First-principles data

Crystal  Symmetry  Theory  Formation energy per atom [eV atom⁻¹]
InGaNSb  Pmm2  PBE+D3(BJ)  0.08